Computed values

With DFT-LDA, we obtain for AlTa₃Co₈ (No. 156) a heat of formation of -0.34 eV/atom.

With SevenNet-l3i5 (machine-learned potential), we obtain for Ba₃HfZrSnO₉ (No. 38) a heat of formation of -2.94 eV/atom.

With PET-OMAD-S (machine-learned potential), we obtain for ordered In₀.₈Ga₀.₂Sb (No. 119) a heat of formation of -0.08 eV/atom.

With DFT-LDA, we obtain for ordered Sc₀.₅Ga₀.₅N (No. 5) (remark: doubtful: it includes the strain energy of another functional's geometry) a heat of formation of -1.52 eV/atom.

Calculations on HfZrGe₂O₈ (No. 119) with DFT (PBEsol) yield a heat of formation of -2.64 eV/atom.

Calculations on WReO₆ (No. 51) with r2SCAN+rVV10 (remark: doubtful: it includes the strain energy of another functional's geometry) yield a heat of formation of -1.90 eV/atom.

With PBE+D3(BJ), we obtain for Sn3GeSe8 (P2/m) a heat of formation of -0.30 eV/atom.

Calculations on InScAlN3 (P3m1) with PET-MAD-S 1.6 (machine-learned potential) yield a heat of formation of -1.13 eV/atom.

Calculations on Bi₆TeSe₅ (No. 156) with optB88-vdW yield a heat of formation of -0.32 eV/atom.

Calculations on Pb2SnTiO6 (Amm2) with DFT (PBEsol) yield a heat of formation of -1.91 eV/atom.

Calculations on ordered Sn₀.₂Si₀.₈C (No. 8) with DFT (r2SCAN) yield a heat of formation of -0.08 eV/atom.

With DFT (PBE), we obtain for PdPt3 (P4/mmm) (remark: doubtful: it includes the strain energy of another functional's geometry) a heat of formation of 0.01 eV/atom.